Computed values

Sc(CH3C(O)CHC(CH2)O) adsorbed on Sc/Si-terminated ScSi(010) (axes c < a < b) | RPBE//rev-vdW-DF2 (remark: the same calculation in rev-vdW-DF2 missed its lab check) | formation energy (against Sc(s), CH4(g), H2O(g) and H2(g)): 4.29 eV
nitrogen substituting for oxygen in amorphous indium gallium zinc oxide (In:Ga:Zn = 4:2:3), on O site, pre-defect bond distances 2.08 Å to Zn and 2.11/2.18/2.21 Å to In | HSE06 (remark: a learned potential made the glass; not checked against measurements, and a related check on crystals missed; one site in one model) | reaction energy of filling the O vacancy (negative if favourable) (from ½N2, charge 0 when empty and -1 when filled, Fermi level at the conduction band minimum): 0.69 eV | reaction energy of filling the O vacancy (negative if favourable) (from ½N2, charge +2 when empty and -1 when filled, Fermi level at the conduction band minimum): 0.85 eV
ZnO (P63mc) at a doping level of 2.6×10²¹ cm⁻³ (6.25% substitution of Zn by Ge), periodic charge-neutral doping, pristine r2SCAN lattice constants, SOC not included | LAK on r2SCAN geometries (remark: not checked against measurements) | band velocity relative to the undoped band's (corrected for the array's band folding, conduction band, at the level that one electron per dopant would reach): 0.86 | spectral weight kept by the unfolded band (conduction band, at the level that one electron per dopant would reach): 62 % | share of the band on Ge (conduction band, at the level that one electron per dopant would reach): 8.8 % | share of the band on the replaced atom before doping (conduction band, at the level that one electron per dopant would reach): 2.7 %
gas-phase dissociation AlCl2(OiPr) → AlCl2 + OiPr | PBE0-D3(BJ)//ωB97X-D3(BJ) (remark: not checked against measurements) | bond dissociation energy at 0 K: 4.63 eV
SiH3(NiPr2) adsorbed on TiN(111) with O occupying all sites of the next N layer, coverage 1.08 per nm², reacted: its Si on 1 O, rearranged, and in the adsorbate 1 Si-H bond opened and 1 N-H bond formed | vdW-DF2 (remark: not checked against measurements; an idealized termination; other products may be lower) | reactive adsorption energy from the gas (negative if exothermic): -1.39 eV
amorphous indium gallium zinc oxide with an atomic ratio of In:Ga:Zn = 2:1:1, In atom (bonded to 5 O; 2.97 Å from the defect) at an O vacancy holding two H (charge 0; as two H on metals; the missing O was bonded to 2 Ga and 1 Zn; nearest metals Ga at 1.9 Å, Zn at 1.9 Å, Ga at 2.2 Å, Ga at 2.8 Å and In at 3.6 Å) | r2SCAN (remark: such values missed their lab check, which had only other elements; a learned potential made the glass; includes a lasting rearrangement of the glass) | quadrupole coupling C_Q of ¹¹⁵In: 188 MHz | field-gradient asymmetry η: 0.42
amorphous indium gallium zinc oxide with an atomic ratio of In:Ga:Zn = 5:1:6, O atom (bonded to 4 Zn; 3.12 Å from the defect) at interstitial H (charge +1; as a hydroxyl; nearest metals Zn at 2.6 Å, In at 2.7 Å, In at 2.7 Å, In at 2.9 Å and Zn at 2.9 Å) | LAK on r2SCAN geometries (remark: such values missed their lab check; a learned potential made the glass) | quadrupole coupling C_Q of ¹⁷O: 2.50 MHz
(110) rs-MgO/rs-BeO SL, 7 and 1 cation planes in turn, stress-free, space group Pm, pseudocubic axes a ≤ b | LDA (remark: not checked against measurements) | lattice constant a: 4.128 Å | lattice constant b: 4.128 Å | lattice constant c: 4.175 Å | volume per formula unit: 17.79 Å³ | largest deviation of a cell angle from 90°: 0.7 degrees
adlayer of vtms on Cu(111), 0.9 nm² cell, vtms: vinyltrimethylsilane, SiC5H12 | r2SCAN+rVV10//rev-vdW-DF2 (remark: not checked against measurements; at best metastable in rev-vdW-DF2) | mean adsorption energy per adsorbate (negative if bound) (3.3 per nm²): -0.63 eV
rock-salt MgO with 2 Be for Mg in 16 formula units, one quasi-random cell, (001) film at 0% biaxial strain, space group Cm, pseudocubic axes a ≤ b | r2SCAN+rVV10 (remark: not checked against measurements) | lattice constant a: 4.163 Å | lattice constant b: 4.179 Å | lattice constant c: 4.163 Å | volume per formula unit: 18.11 Å³ | largest deviation of a cell angle from 90°: 0.6 degrees
Al0.67Sc0.33N in the flat-layer P6_3/mmc-type hexagonal structure (planarity imposed), 8.33% of cation sites occupied by Y, on a wurtzite-phase (0001) template at +3% epitaxial strain, single quasirandom Al28Sc16Y4N48 supercell | r2SCAN (remark: not checked against measurements) | energy relative to the wurtzite film: 86.2 meV per formula unit
gas-phase dissociative ionization e⁻ + CoCl2(NMe3) → CoCl(NMe3)⁺ + Cl + 2 e⁻ | ωB97M-V//ωB97X-D3(BJ) (remark: not checked against measurements) | thermochemical threshold energy at 0 K: 10.79 eV
amorphous oxide of In and Ga in the atomic ratio 1:1, O atom (bonded to 1 In and 2 Ga; 3.17 Å from the defect) at an O vacancy (charge +2; the missing O was bonded to 2 In and 1 Ga; nearest metals In at 2.1 Å, Ga at 2.5 Å, In at 2.6 Å, In at 3.2 Å and In at 3.3 Å) | r2SCAN (remark: not checked against measurements; a learned potential made the glass; includes a lasting rearrangement of the glass; without the cell's charged background, about 0.2 eV higher per unit of positive charge; with the core hole its sign may differ) | initial-state O 1s binding-energy shift (relative to its element's mean in the defect-free film): 0.55 eV | initial-state O 1s binding-energy shift (relative to the same atom without the defect): 0.35 eV
amorphous phase of InGaZnO4 (3 K/ps quench), O atom (neighbours Ga at 1.96 Å (which has 5 O), Zn at 2.04 Å (4 O), Zn at 2.10 Å (5 O), In at 2.17 Å (6 O); 2.57 Å from the defect) at interstitial H (charge 0; as H on metal; nearest metals Zn at 1.7 Å, Zn at 1.8 Å, Ga at 2.9 Å, Zn at 3.4 Å and Zn at 3.5 Å) | r2SCAN (remark: a learned potential made the glass; this form is never the stable one in HSE06) | isotropic ¹⁷O hyperfine coupling: -12.4 MHz | principal ¹⁷O hyperfine value (smallest in size): -1.5 MHz | principal ¹⁷O hyperfine value (middle in size): -1.7 MHz | principal ¹⁷O hyperfine value (largest in size): -34.1 MHz
C15 CsBi2, crystal structure from r2SCAN | LAK + Boltzmann transport with a constant mean free path (remark: not checked against measurements; without dispersion, so weakly bound layers or chains may lie too far apart) | transverse orbital magnetoresistance Δρ/ρ (averaged over three axes, with field times mean free path at 100 T nm): 3.7 % | transverse orbital magnetoresistance Δρ/ρ (averaged over three axes, with field times mean free path at 1000 T nm): 77 % | longitudinal orbital magnetoresistance Δρ/ρ (averaged over three axes, with field times mean free path at 100 T nm): 2.6 % | longitudinal orbital magnetoresistance Δρ/ρ (averaged over three axes, with field times mean free path at 1000 T nm): 48 %
gas-phase reaction AlH2(NMe2) → AlH(NMe2) + H | a collision-limit estimate on ωB97M(2)//PBE0-D3(BJ) (remark: not checked against measurements) | log10 of an upper bound on the high-pressure rate constant in s⁻¹ (200 °C): -22.9 | log10 of an upper bound on the high-pressure rate constant in s⁻¹ (300 °C): -15.9 | log10 of an upper bound on the high-pressure rate constant in s⁻¹ (400 °C): -11.0